Calculated properties

CCSD(T) with measured sublimation enthalpies gives the reaction Ru(cymene)(tmm)(g) + 19 O2(g) → Ru(s) + 14 CO2(g) + 10 H2O(g) (cymene: p-cymene, tmm: trimethylenemethane) a ΔHr at 298 K of -84.39 eV.